r²SCAN gives Ca2Cu2SbP (P-6m2) a ρ × λ (worst axis) of 384 ×10⁻¹⁶ Ω m².
r²SCAN predicts that Zr6MoSb2 (P-62m) has a ρ × λ (worst axis) of 43.1 ×10⁻¹⁶ Ω m².
r²SCAN gives Ti2Ta3W (P-1) a ρ × λ (worst axis) of 12.1 ×10⁻¹⁶ Ω m².
r²SCAN gives MnFeP2 (P2_1/m) a ρ × λ (worst axis) of 49.3 ×10⁻¹⁶ Ω m².
r²SCAN predicts that La2IrPt (P2_1/m) has a ρ × λ (worst axis) of 19.6 ×10⁻¹⁶ Ω m².
r²SCAN predicts that CeRuSiH (P4/nmm) has a ρ × λ (worst axis) of 51.2 ×10⁻¹⁶ Ω m².
r²SCAN gives YMg14Al (Amm2) a ρ × λ (worst axis) of 28.3 ×10⁻¹⁶ Ω m².
r²SCAN gives MgNi6Zn6 (Immm) a ρ × λ (worst axis) of 15.1 ×10⁻¹⁶ Ω m².